When TiMnGa2 [P4/mmm] is calculated with DFT-r2SCAN, the computed band-gap energy is 0.00 eV. We ran DFT-r2SCAN on Zn3Pt2Sr3 (170) [Cmcm] and found that its surface energy γ is 0.64 J m-2. We ran DFT-r2SCAN on Pd13Te2 [P-1] and found that its cell volume per atom is 15.9 A^3/atom. We ran DFT-r2SCAN on SnZr2Sc [Cmcm] and found that its cell volume per atom is 22.4 A^3/atom.